{"compound": "HfO2(-111) (monoclinic, hydroxylated, 2.3 terminal OH + 2.3 bridging OH + 2.3 H2O per nm²)", "system": "C atom (bonded to 2 H, O and C) of intact adsorbed EtOH, coverage 0.76 per nm²", "method": "HSE06 ΔSCF on r2SCAN+rVV10 geometries", "remark": "not checked against measurements", "C 1s binding energy shift relative to gas-phase C2H5OH (C bonded to 2 H, O and C) [eV]": -0.34}
{"compound": "bare Ru(0001)", "system": "C atom (bonded to 2 H and 2 C) of intact adsorbed Si(nPr)(OMe)3, coverage 0.63 per nm²", "method": "RPBE ΔSCF on r2SCAN+rVV10 geometries", "remark": "not checked against measurements", "core-level C 1s binding-energy shift (relative to C bonded to 2 H and 2 C in gaseous Si(nPr)(OMe)3, after adding the adsorbate-free surface's work function) [eV]": -0.76}